First-principles data

the reaction Mo((CH3)3CN)2(N(CH3)2)2* → Mo((CH3)3CN)2(N(CH3)2)* + N(CH3)2* on Mo(321) was studied in r²SCAN+rVV10//rev-vdW-DF2 (remark: the same calculation in rev-vdW-DF2 missed its lab check), where its ETS − EIS, with the adsorbed reactant as initial state equals 0.13 eV and its transition-state energy relative to the gas-phase reactant equals -5.18 eV.